First-principles data

Formula; Space group; Theory; Result
GaOF; Fddd, orthorhombic; DFT-r2SCAN; "nearest-neighbour bond length d(Ga–F) 1.94 Å; nearest-neighbour bond length d(Ga–O) 2.00 Å"
strontium nickel nitride SrNiN; Pnma, orthorhombic; DFT-r2SCAN; "Sr 4d partial density of states at the Fermi level per eV per Sr atom 0.018; Ni 3d partial density of states at the Fermi level per eV per Ni atom 0.11; N 2p partial density of states at the Fermi level per eV per N atom 0.061"
LaMg4Cu2; Cmmm; DFT-r2SCAN; "average Bader volume of La 24.8 Å^3; average Bader volume of Mg 14.1 Å^3; average Bader volume of Cu 35.0 Å^3"
ZrTeS2; P2_1/m, monoclinic; r2SCAN+rVV10; "conduction-band effective mass at 2° from the a axis 0.072 m₀; electron effective mass along [010] 1.5 m₀; electron effective mass m_e* at 2° from the (001) normal 1.7 m₀"
C4H7N5O2; P2_1/c, monoclinic; r2SCAN+rVV10; "nearest-neighbour bond length d(H–N) 1.01 Å; nearest-neighbour bond length d(C–H) 1.09 Å; nearest-neighbour bond length d(C–N) 1.31 Å; nearest-neighbour bond length d(C–O) 1.33 Å"
potassium barium oxide K2BaO2; P-3m1, trigonal; r2SCAN+rVV10; "hole eff. mass (ab plane) 4.7 m₀; m_h* along c 9.7 m₀"
Sn3TiBa4Si12O36; P312, trigonal; r2SCAN shifted to the HSE06 gap; "long-wavelength limit of the optical refractive index n_∞ 1.65; ion-clamped dielectric constant 2.72; refractive index at 589 nm 1.67; double refraction at long wavelengths 0.009; birefringence at 589 nm 0.008; V_d 58"
rhodium zinc arsenide Rh4Zn3As; P4/mmm, tetragonal; DFT-r2SCAN; "As 4p orbital occupancy per atom 3.5; occupied As 4p band centre relative to E_F -5.74 eV"